Compound & Space group & System & Method & Remark & Defect–dislocation interaction energy, attraction counted as positive, Fermi energy 0.59 eV above the valence band edge [eV] & Defect–dislocation interaction energy, attraction counted as positive, Fermi energy 2.27 eV above the valence band edge [eV] \\
\hline
SiC & P6$_{3}$mc & Si-site Nb at the Si-core Frank partial dislocation of vacancy character, 4H polytype, b = 1/4[0001], ξ along ⟨11-20⟩, faulted (0001) plane, lowest-energy core among those searched, 12.3 Å line length per defect & HSE06 on r2SCAN geometries & the same calculation in r2SCAN missed its lab check in Si & 1.28 & 1.82 \\